* Zr3Si2 (P4/mbm, No. 127), wavelength: 633, thickness: 10: PBEsol, from the optical spectrum plasma energy of the free electrons 3.73 eV
* Th3Ru (Cmcm), wavelength: 633, thickness: 10: PBEsol, from the optical spectrum plasma energy of the free electrons 4.07 eV
* Bi2Pd2Sr (P4/nmm, No. 129), wavelength: 633, thickness: 10: PBE, from the optical spectrum plasma energy of the free electrons 3.78 eV
* Sn4NiLu (Cmcm, No. 63), wavelength: 633, thickness: 10: PBEsol, from the optical spectrum plasma energy of the free electrons 4.23 eV
* AuRbCs (Pnma, No. 62): r²SCAN, from the optical spectrum plasma energy of the free electrons 1.90 eV
* BiBaTe3 (P4/nmm, No. 129): r²SCAN, from the optical spectrum plasma energy of the free electrons 5.55 eV
* Na2Sr2Hg (P4/nmm): r²SCAN, from the optical spectrum plasma energy of the free electrons 3.75 eV